Calculated properties

## Nb_Mo+Cl_S complex, two substituents on neighbouring sites, in isolated free-standing monolayer 2H-MoS2
rev-vdW-DF2 results
remark: not checked against measurements
complex binding energy (neutral pair from neutral constituents, > 0 is attractive): 1.80 eV